Computed values

Crystal  System  Functional  Remark  Result
MeOH adsorbed on amorphous InGaZnO4 with 6.9 OH per nm²  intact molecule, surface coverage 0.86 nm^-2  RPBE-D3//r²SCAN+rVV10  not checked against measurements; one small patch, and a learned potential made the glass; the surface is metastable, as it has a lower form; at best metastable, as a reacted form is lower in r2SCAN+rVV10  Ead (negative values indicate attraction to the surface) -0.73 eV
low quartz (O2Si)  K interstitial complexed with a C substitutional on Si (K_i–C_Si), charge 0, C1 symmetry, local vibrational mode: the highest of 3, mainly a stretch of O-C  DFT-r2SCAN  -  fraction of the mode's kinetic energy on one O atom 1.32 Å from the defect C atom 0.44; proportion of the vibrational mode's kinetic energy localised on the carbon of the defect 0.42; angle between the c axis and the displacement of the defect C atom 79 deg